Computed values

1. rock-salt TiN (Fm-3m): GGA-PBE ΔE$_{f}$ -1.74 eV per atom [measured: formation enthalpy -336.2 kJ/mol (B1, 298 K)]
2. skippenite (Bi$_{2}$Se$_{2}$Te), nanosheet, thickness 1 layer: PBE+D3(BJ) ΔE$_{f}$ -0.24 eV per atom
3. GeSb2Se2Te2 (R3m): optB86b-vdW (remark: doubtful: it includes the strain energy of another functional's geometry) ΔE$_{f}$ -0.17 eV per atom
4. GaAlO$_{3}$ (Cm): GGA-PBEsol (remark: doubtful: it includes the strain energy of another functional's geometry) ΔE$_{f}$ -2.44 eV per atom
5. CsKSn$_{4}$Cl$_{10}$ (I422): SCAN (remark: doubtful: it includes the strain energy of another functional's geometry) ΔE$_{f}$ -1.44 eV per atom
6. Hf$_{3}$ZrTi$_{2}$N$_{6}$ (C2/m): SevenNet-0 (machine-learned potential) ΔE$_{f}$ -1.77 eV per atom
7. W$_{3}$MoSe$_{3}$S$_{3}$Te$_{2}$ (Pm): r2SCAN+D3(BJ) ΔE$_{f}$ -0.61 eV per atom
8. Zr$_{3}$RuW$_{2}$Si$_{3}$ (Amm2): r²SCAN (remark: doubtful: it includes the strain energy of another functional's geometry) ΔE$_{f}$ -0.73 eV per atom
9. Pt10AuAlAs2 (platinum gold aluminum arsenide) (#47): GGA-PBE ΔE$_{f}$ -0.28 eV per atom
10. WMoSeTe$_{2}$S (P3m1): DFT-LDA (remark: doubtful: it includes the strain energy of another functional's geometry) ΔE$_{f}$ -0.46 eV per atom
11. Zn$_{2}$CdHg$_{3}$Te$_{6}$ (Cm): MACE-MPA-0 (machine-learned potential) ΔE$_{f}$ -0.33 eV per atom
12. WNi (P4/mmm): PET-OMat-S (machine-learned potential) ΔE$_{f}$ 0.07 eV per atom
13. BaSrPb$_{2}$O$_{6}$ (Imm2): DFT-LDA ΔE$_{f}$ -2.06 eV per atom
14. Na2LiTe3 (Cmcm): GGA-PBE (remark: doubtful: it includes the strain energy of another functional's geometry) ΔE$_{f}$ -0.69 eV per atom
15. TiSi$_{2}$TaC$_{4}$ (P3m1): GGA-PBE ΔE$_{f}$ -0.09 eV per atom
16. CaAgCoAs2 (I-4m2): GGA-PBEsol (remark: not the ground state) ΔE$_{f}$ -0.34 eV per atom
17. TiBr3 (P-1): DFT-LDA (remark: doubtful: it includes the strain energy of another functional's geometry) ΔE$_{f}$ -1.61 eV per atom [measured: TiBr3 (BiI3 type, R-3): formation enthalpy -131.5 kcal/mol (298 K)]
18. PbSbS$_{2}$Br (C2/m): GGA-PBE (remark: doubtful: it includes the strain energy of another functional's geometry) ΔE$_{f}$ -0.53 eV per atom
19. ThAl$_{2}$Pt (Cmcm): GGA-PBEsol ΔE$_{f}$ -0.81 eV per atom
20. ordered SnS$_{0.5}$Te$_{0.5}$ (R-3m): GGA-PBEsol ΔE$_{f}$ -0.36 eV per atom
21. SnGeSi$_{2}$O$_{8}$ (P1): PBEsol+D3 ΔE$_{f}$ -2.05 eV per atom
22. Sb2SSeTe (R3m), 2D sheet, 1 ML: PBE+D3 (remark: doubtful: it includes the strain energy of another functional's geometry) ΔE$_{f}$ -0.13 eV per atom
23. Ga$_{4}$Al$_{4}$SiGe$_{3}$O$_{20}$ (P1): r²SCAN ΔE$_{f}$ -2.47 eV per atom
24. ordered CuHf$_{0.5}$Zr$_{1.5}$ (Cm): GGA-PBEsol ΔE$_{f}$ -0.09 eV per atom
25. Ni2B (I4/mcm): DFT-LDA ΔE$_{f}$ -0.36 eV per atom [measured: formation enthalpy -63.8 kJ/mol, or -0.22 eV/atom (tetragonal, 298 K)]
26. PdF2-type magnesium difluoride: r²SCAN ΔE$_{f}$ -3.82 eV per atom [measured: MgF2 (P42/mnm): formation enthalpy -263.5 kcal/mol (single crystal, 298 K)]
27. WSSe (P-3m1), sheet, 1 layer: PET-MAD-S 1.6+D3(BJ) (machine-learned potential) ΔE$_{f}$ -0.73 eV per atom
28. Sc$_{3}$Al$_{2}$InN$_{6}$ (Cm): GGA-PBEsol ΔE$_{f}$ -1.36 eV per atom
29. Co$_{3}$Tc (Pm-3m): GGA-PBE ΔE$_{f}$ 0.10 eV per atom
30. BiSbTe3 (R3m): PET-OMAD-S+D3(BJ) (machine-learned potential) ΔE$_{f}$ -0.17 eV per atom
31. LaPtGa (P-62m): r²SCAN ΔE$_{f}$ -1.12 eV per atom
32. SnPtSSe$_{3}$ (Pm): rev-vdW-DF2 ΔE$_{f}$ -0.41 eV per atom